{"compound": "GaSe2", "space_group": "P-1", "method": "r2SCAN+rVV10", "gallium 4s occupation number per atom": 1.1, "mean energy of the filled gallium 4s states measured from the valence band edge [eV]": -7.67, "gallium 4p occupation number per atom": 1.7, "selenium 4p occupation number per atom": 4.3, "mean energy of the filled selenium 4p states measured from the valence band edge [eV]": -3.26}
{"compound": "Y3Co2Ge3", "space_group": "#63", "method": "DFT-r2SCAN", "germanium 4p occupation number per atom": 3.1, "centroid of the occupied Ge 4p PDOS (EF = 0) [eV]": -2.78}
{"compound": "Li6CuF8", "space_group": "#139", "method": "r2SCAN+U", "copper 3d occupation number per atom": 9.1, "mean energy of the filled copper 3d states measured from the valence band edge [eV]": -3.47, "fluorine 2p occupation number per atom": 5.8, "mean energy of the filled fluorine 2p states measured from the valence band edge [eV]": -3.47}
{"compound": "RhPd4Cu5", "space_group": "#123", "method": "DFT-r2SCAN", "rhodium 4d occupation number per atom": 8.4, "centroid of the occupied Rh 4d PDOS (EF = 0) [eV]": -2.48, "palladium 4d occupation number per atom": 9.5, "centroid of the occupied Pd 4d PDOS (EF = 0) [eV]": -2.51, "copper 3d occupation number per atom": 9.7, "centroid of the occupied Cu 3d PDOS (EF = 0) [eV]": -2.18}
{"compound": "Rb2BaU2S7", "space_group": "#139", "method": "r2SCAN+rVV10", "rubidium 4p occupation number per atom": 6.0, "mean energy of the filled rubidium 4p states measured from the valence band edge [eV]": -10.13, "barium 5p occupation number per atom": 6.0, "mean energy of the filled barium 5p states measured from the valence band edge [eV]": -12.90, "uranium 6d occupation number per atom": 2.8, "uranium 5f occupation number per atom": 2.9}
{"compound": "PtAu3", "space_group": "#166", "method": "DFT-r2SCAN", "platinum 5d occupation number per atom": 9.1, "centroid of the occupied Pt 5d PDOS (EF = 0) [eV]": -2.72, "gold 5d occupation number per atom": 9.7, "centroid of the occupied Au 5d PDOS (EF = 0) [eV]": -4.31}
{"compound": "AgBiCdF6", "space_group": "#174", "method": "DFT-r2SCAN", "silver 4d occupation number per atom": 9.9, "mean energy of the filled silver 4d states measured from the valence band edge [eV]": -0.46, "bismuth 6s occupation number per atom": 1.9, "mean energy of the filled bismuth 6s states measured from the valence band edge [eV]": -7.92, "bismuth 6p occupation number per atom": 1.0, "mean energy of the filled bismuth 6p states measured from the valence band edge [eV]": -4.76}
{"compound": "KLi2VCl6", "space_group": "#148", "method": "r2SCAN+U+rVV10", "potassium 3p occupation number per atom": 6.0, "mean energy of the filled potassium 3p states measured from the valence band edge [eV]": -12.23, "vanadium 3d occupation number per atom": 3.4, "mean energy of the filled vanadium 3d states measured from the valence band edge [eV]": -1.87, "chlorine 3p occupation number per atom": 5.6, "mean energy of the filled chlorine 3p states measured from the valence band edge [eV]": -2.32}
{"compound": "HfNiPdZn", "space_group": "#119", "method": "DFT-r2SCAN", "hafnium 5d occupation number per atom": 3.3, "centroid of the occupied Hf 5d PDOS (EF = 0) [eV]": -3.07, "nickel 3d occupation number per atom": 8.9, "centroid of the occupied Ni 3d PDOS (EF = 0) [eV]": -2.24, "palladium 4d occupation number per atom": 9.2, "centroid of the occupied Pd 4d PDOS (EF = 0) [eV]": -4.31}
{"compound": "Y6Sb3AsS2", "space_group": "#12", "method": "r2SCAN+rVV10", "yttrium 4d occupation number per atom": 2.0, "antimony 5s occupation number per atom": 1.5, "centroid of the occupied Sb 5s PDOS (EF = 0) [eV]": -9.74, "antimony 5p occupation number per atom": 3.9, "centroid of the occupied Sb 5p PDOS (EF = 0) [eV]": -2.80, "arsenic 4s occupation number per atom": 1.5}
{"compound": "PrCrGe3", "space_group": "#194", "method": "DFT-r2SCAN", "praseodymium 5d occupation number per atom": 2.2, "centroid of the occupied Pr 5d PDOS (EF = 0) [eV]": -3.68, "chromium 3d occupation number per atom": 5.1, "centroid of the occupied Cr 3d PDOS (EF = 0) [eV]": -2.43, "germanium 4s occupation number per atom": 1.4, "centroid of the occupied Ge 4s PDOS (EF = 0) [eV]": -9.26}
{"compound": "SrCaHfSnO6", "space_group": "F-43m", "method": "DFT-r2SCAN", "hafnium 5d occupation number per atom": 1.9, "mean energy of the filled hafnium 5d states measured from the valence band edge [eV]": -3.10, "tin 5s occupation number per atom": 0.6, "mean energy of the filled tin 5s states measured from the valence band edge [eV]": -6.37, "tin 5p occupation number per atom": 0.9, "mean energy of the filled tin 5p states measured from the valence band edge [eV]": -3.91}
{"compound": "CaAgSnTe3", "space_group": "P21/m", "method": "r2SCAN+rVV10", "silver 4d occupation number per atom": 9.9, "centroid of the occupied Ag 4d PDOS (EF = 0) [eV]": -4.45, "tin 5s occupation number per atom": 1.7, "centroid of the occupied Sn 5s PDOS (EF = 0) [eV]": -6.37, "tin 5p occupation number per atom": 2.0, "tellurium 5s occupation number per atom": 1.8}
{"compound": "Cu8Ag", "space_group": "#71", "method": "DFT-r2SCAN", "copper 3d occupation number per atom": 9.8, "centroid of the occupied Cu 3d PDOS (EF = 0) [eV]": -2.93, "silver 4d occupation number per atom": 9.8, "centroid of the occupied Ag 4d PDOS (EF = 0) [eV]": -5.29}
{"compound": "Y6RhIr5", "space_group": "Cmmm", "method": "DFT-r2SCAN", "yttrium 4d occupation number per atom": 2.1, "centroid of the occupied Y 4d PDOS (EF = 0) [eV]": -2.82, "rhodium 4d occupation number per atom": 8.4, "centroid of the occupied Rh 4d PDOS (EF = 0) [eV]": -2.36, "iridium 5d occupation number per atom": 8.1, "centroid of the occupied Ir 5d PDOS (EF = 0) [eV]": -2.58}
{"compound": "lanthanum diselenide", "space_group": "#139", "method": "r2SCAN+rVV10", "lanthanum 5d occupation number per atom": 1.8, "lanthanum 4f occupation number per atom": 0.2, "centroid of the occupied La 4f PDOS (EF = 0) [eV]": -2.19, "selenium 4p occupation number per atom": 4.4, "centroid of the occupied Se 4p PDOS (EF = 0) [eV]": -2.99}
{"compound": "Ta4Cr", "space_group": "#87", "method": "DFT-r2SCAN", "tantalum 5d occupation number per atom": 4.0, "centroid of the occupied Ta 5d PDOS (EF = 0) [eV]": -1.99, "chromium 3d occupation number per atom": 5.3, "centroid of the occupied Cr 3d PDOS (EF = 0) [eV]": -1.37}
{"compound": "BaAuAl2Sn", "space_group": "#107", "method": "DFT-r2SCAN", "barium 5p occupation number per atom": 6.0, "centroid of the occupied Ba 5p PDOS (EF = 0) [eV]": -13.60, "gold 5d occupation number per atom": 9.6, "centroid of the occupied Au 5d PDOS (EF = 0) [eV]": -5.43, "aluminum 3p occupation number per atom": 2.3, "centroid of the occupied Al 3p PDOS (EF = 0) [eV]": -3.32}
{"compound": "CsPOS2", "space_group": "#71", "method": "r2SCAN+rVV10", "cesium 5p occupation number per atom": 6.0, "mean energy of the filled cesium 5p states measured from the valence band edge [eV]": -7.04, "phosphorus 3p occupation number per atom": 1.5, "mean energy of the filled phosphorus 3p states measured from the valence band edge [eV]": -5.22, "oxygen 2p occupation number per atom": 4.8, "mean energy of the filled oxygen 2p states measured from the valence band edge [eV]": -5.25}
{"compound": "C12H12BiBr3N2", "space_group": "#2", "method": "r2SCAN+rVV10", "nitrogen 2p occupation number per atom": 3.6, "mean energy of the filled nitrogen 2p states measured from the valence band edge [eV]": -4.52, "hydrogen 1s occupation number per atom": 0.7, "mean energy of the filled hydrogen 1s states measured from the valence band edge [eV]": -5.59, "carbon 2p occupation number per atom": 2.9, "mean energy of the filled carbon 2p states measured from the valence band edge [eV]": -4.88}
{"compound": "LaIrGaN", "space_group": "#129", "method": "DFT-r2SCAN", "gallium 4s occupation number per atom": 1.0, "centroid of the occupied Ga 4s PDOS (EF = 0) [eV]": -7.33, "gallium 4p occupation number per atom": 1.9, "centroid of the occupied Ga 4p PDOS (EF = 0) [eV]": -3.54, "nitrogen 2p occupation number per atom": 4.0, "centroid of the occupied N 2p PDOS (EF = 0) [eV]": -3.13}
{"compound": "TaMn", "space_group": "#221", "method": "DFT-r2SCAN", "tantalum 5d occupation number per atom": 4.0, "centroid of the occupied Ta 5d PDOS (EF = 0) [eV]": -2.82, "manganese 3d occupation number per atom": 6.0, "centroid of the occupied Mn 3d PDOS (EF = 0) [eV]": -1.90}
{"compound": "Cu2CoGa", "space_group": "#216", "method": "DFT-r2SCAN", "copper 3d occupation number per atom": 9.7, "centroid of the occupied Cu 3d PDOS (EF = 0) [eV]": -3.34, "cobalt 3d occupation number per atom": 7.9, "centroid of the occupied Co 3d PDOS (EF = 0) [eV]": -2.26, "gallium 4s occupation number per atom": 1.3, "centroid of the occupied Ga 4s PDOS (EF = 0) [eV]": -7.48}
{"compound": "CsThSe2F", "space_group": "P21/m", "method": "r2SCAN+rVV10", "cesium 5p occupation number per atom": 6.0, "mean energy of the filled cesium 5p states measured from the valence band edge [eV]": -7.13, "thorium 6d occupation number per atom": 2.0, "mean energy of the filled thorium 6d states measured from the valence band edge [eV]": -2.71, "thorium 5f occupation number per atom": 0.6, "mean energy of the filled thorium 5f states measured from the valence band edge [eV]": -1.28}
{"compound": "LaYFe2Si4", "space_group": "#6", "method": "DFT-r2SCAN", "lanthanum 5d occupation number per atom": 2.5, "centroid of the occupied La 5d PDOS (EF = 0) [eV]": -2.76, "lanthanum 4f occupation number per atom": 0.2, "centroid of the occupied La 4f PDOS (EF = 0) [eV]": -1.87, "yttrium 4d occupation number per atom": 2.2, "centroid of the occupied Y 4d PDOS (EF = 0) [eV]": -2.69}
{"compound": "Ba3In5", "space_group": "#63", "method": "DFT-r2SCAN", "barium 5p occupation number per atom": 6.0, "centroid of the occupied Ba 5p PDOS (EF = 0) [eV]": -14.01, "indium 5s occupation number per atom": 1.3, "centroid of the occupied In 5s PDOS (EF = 0) [eV]": -5.27, "indium 5p occupation number per atom": 2.5, "centroid of the occupied In 5p PDOS (EF = 0) [eV]": -1.83}
{"compound": "IrPd2Ga2", "space_group": "#65", "method": "DFT-r2SCAN", "iridium 5d occupation number per atom": 8.1, "centroid of the occupied Ir 5d PDOS (EF = 0) [eV]": -3.35, "palladium 4d occupation number per atom": 9.3, "centroid of the occupied Pd 4d PDOS (EF = 0) [eV]": -3.16, "gallium 4s occupation number per atom": 1.0, "centroid of the occupied Ga 4s PDOS (EF = 0) [eV]": -8.17}
{"compound": "Cs2HPO3", "space_group": "#62", "method": "DFT-r2SCAN", "oxygen 2p occupation number per atom": 5.1, "mean energy of the filled oxygen 2p states measured from the valence band edge [eV]": -1.93}
{"compound": "TlCoRhSe3", "space_group": "P21/m", "method": "DFT-r2SCAN", "thallium 6s occupation number per atom": 1.9, "mean energy of the filled thallium 6s states measured from the valence band edge [eV]": -5.36, "thallium 6p occupation number per atom": 1.0, "cobalt 3d occupation number per atom": 7.6, "mean energy of the filled cobalt 3d states measured from the valence band edge [eV]": -2.77, "rhodium 4d occupation number per atom": 8.0}
{"compound": "BaPt5Sn2", "space_group": "#71", "method": "DFT-r2SCAN", "barium 5p occupation number per atom": 6.0, "centroid of the occupied Ba 5p PDOS (EF = 0) [eV]": -13.17, "platinum 5d occupation number per atom": 9.1, "centroid of the occupied Pt 5d PDOS (EF = 0) [eV]": -3.18, "tin 5s occupation number per atom": 1.5, "centroid of the occupied Sn 5s PDOS (EF = 0) [eV]": -8.10}
{"compound": "La2ZrPt3Ge4", "space_group": "#115", "method": "DFT-r2SCAN", "platinum 5d occupation number per atom": 8.9, "centroid of the occupied Pt 5d PDOS (EF = 0) [eV]": -3.80, "germanium 4s occupation number per atom": 1.4, "centroid of the occupied Ge 4s PDOS (EF = 0) [eV]": -8.88, "germanium 4p occupation number per atom": 2.8, "centroid of the occupied Ge 4p PDOS (EF = 0) [eV]": -3.24}
{"compound": "Sr4Al6MoO16", "space_group": "I-4m2", "method": "DFT-r2SCAN", "aluminum 3p occupation number per atom": 0.7, "mean energy of the filled aluminum 3p states measured from the valence band edge [eV]": -2.93, "molybdenum 4d occupation number per atom": 3.5, "mean energy of the filled molybdenum 4d states measured from the valence band edge [eV]": -4.03, "oxygen 2p occupation number per atom": 5.2, "mean energy of the filled oxygen 2p states measured from the valence band edge [eV]": -2.05}